First-principles data

When the elementary step RuH2(PF3)4* + H* → RuH(PF3)4* + H2* on Ru(0001) is calculated with r2SCAN+rVV10//rev-vdW-DF2 (remark: this method puts whole depositions too far uphill; an adsorbed state has a lower form, perhaps behind a barrier; a bond is so stretched that an adsorbate may be little more than its pieces), the reaction energy with each species adsorbed separately is -1.62 eV.
When the removal of one surface atom as SiF3(g) on silicon (100) surface, initially bare with p(2×2) buckled dimers, after adsorption of 6.8 × 10¹⁴ HF molecules/cm² (1.18 nm² cell) is calculated with r2SCAN+rVV10 (remark: not checked against measurements; a rebuilt layer, which a real surface needn't reach; an upper bound), the removal energy at the easiest site found, with any ligands taken from the surface is 3.22 eV.
When the clean W(110) surface after uptake of 14.2 Cl atoms/nm² (0.85 nm² cell) is calculated with r2SCAN+rVV10 (remark: a rebuilt layer, which a real surface needn't reach; from a provisional projection), the arithmetic mean of the Cl-W ICOHP over added Cl atoms bonded to 3 W is -2.31 eV and the ICOBI bond index of the Cl–W bonds, averaged over added Cl with W coordination number 3 is 0.32.
We ran rev-vdW-DF2 on *C2H4 → *CH2CH + *H on Rh(111) predosed with carbon to 4.0 atoms nm⁻² (1.01 nm² cell) (remark: not checked against measurements) and found that its reaction energy with each species adsorbed separately is 0.15 eV.
When the asymmetric 35° grain boundary (4 -7 7)/(-8 -3 3) in D022 Al3Ti is calculated with r2SCAN meta-GGA (remark: without spin, though a magnetic state lies lower), the areal excess volume is 0.37 Å, the shortest aluminum-aluminum distance is 2.47 Å, the nearest-neighbor Al-Ti distance (shortest) is 2.56 Å and the shortest titanium-titanium distance is 2.70 Å.
We ran r2SCAN+rVV10 on the reaction O-H* + GaMe3 → O-GaMe2* + CH4 (first ligand exchange) on wurtzite ZnO(0001) with a bridging hydroxyl coverage of 5.6 OH/nm² (1.08 nm² cell) (remark: the polar slab has an unscreened field) and found that its zero-point energy correction to the transition-state energy relative to the separated reactants is -0.05 eV and its difference in zero-point energy between the separated products and the separated reactants (products minus reactants) is 0.01 eV.
When an In atom (bonded to 5 O; 3.33 Å from the defect) at interstitial H (charge -1; as H on metal; nearest metals Zn at 1.8 Å, In at 1.9 Å, Zn at 2.7 Å, Ga at 2.7 Å and In at 2.8 Å) in low-density non-crystalline InGaZnO4 (mass density 5.24 g/cm³) is calculated with r2SCAN meta-GGA (remark: such values missed their lab check, which had only other elements; a learned potential made the glass; usually not the lowest form at this charge; includes a lasting rearrangement of the glass), the C_Q (e²qQ/h) of ¹¹⁵In is -234 MHz and the ηQ is 0.54.
We ran r2SCAN meta-GGA on Zr on Si's site in α-quartz SiO2 (P3221) and found that its Bader charge of the Zr atom in charge state 0 is 2.66 e and its Bader charge of the Zr atom in charge state -2 is 2.52 e.
We ran rev-vdW-DF2 on the reaction cyclo[C(CH2CH3)CH2CH2CHCH]* → EtCpH* + H* on Al/Ir-terminated IrAl(110) (EtCpH: 1-ethylcyclopentadiene) (remark: this method missed its lab check; the barrier may be too low, as DFT didn't follow the whole path) and found that its activation energy from the adsorbed reactant is 0.61 eV.
When an ordered monolayer of the carboxylic acid C3H6O2 (R-COOH → RCOO* + ½ H2, R = ethyl) on bare TiN(100) (3.74 molecules per nm², 1 per cell) is calculated with rev-vdW-DF2 (remark: this kind of calculation missed its lab check), the d_SAM (top uncoated-surface atom to top adsorbate atom, excl. H) is 4.5 Å.
We ran optB88-vdW//r2SCAN+rVV10 on the reaction MoCl5 → MoCl5* (between the inhibitors) at a full inhibitor layer of butylphosphonic acid (bound by BuPO3H2 → PC4H10O3* + H*; 3.8 per nm²) on pristine C54-TiSi2(001) (1.57 nm² cell) (remark: not checked against measurements; the adsorbed precursor is ionized, so this holds only at about one per cell; the slab has a lower form; the top may be a constrained point on the way into the layer) and found that its activation energy Ea referenced to the adsorbed state is 0.34 eV.
When the reaction N(CH3)2* + NH3* → HN(CH3)2* + NH2* on N-terminated ε-TaN(10-11) is calculated with rev-vdW-DF2, the nitrogen-hydrogen distance in the activated complex (bond being broken) is 1.31 Å, the forming N-H bond distance at the TS is 1.30 Å, the transition-state imaginary-mode wavenumber with immobile slab atoms, sign dropped is 1078 cm⁻¹, the net Bader charge of the adsorbate at the transition state is -0.53 e and the zero-point energy correction to the forward activation energy is -0.12 eV.